crystal; symmetry; method; mean atomic volume [A^3/atom]
cubic ordered Sn0.375Ge0.625; #215; SevenNet-l3i5 (machine-learned potential); 27.6
monoclinic GeNi3PdSi3; #6; PET-OMat-S (machine-learned potential); 13.2
rhombohedral Li2O6SbTa; #148; MACE-MPA-0 (machine-learned potential); 10.9
orthorhombic Ge3HfO16Si2Sn2; #25; MACE-MPA-0 (machine-learned potential); 10.3
orthorhombic zirconium nickel silicide ZrNiSi2; #31; PET-OMAD-S (machine-learned potential); 14.0
hexagonal vanadium arsenide VAs; #194; DFT (PBEsol); 14.7
hexagonal C2SiZr; #186; DFT (PBEsol); 13.1
tetragonal ordered Zn0.5Cd0.5O; #115; DFT (PBE); 14.4
monoclinic C2Ni6SScTe; #6; PET-OMat-S (machine-learned potential); 14.0
orthorhombic ordered InP0.75As0.25; #38; MACE-MPA-0 (machine-learned potential); 27.4
Y2InAlO6; R3; SevenNet-0 (machine-learned potential); 12.5
cubic ordered Al0.25Ga0.75Sb; #215; SevenNet-l3i5 (machine-learned potential); 29.7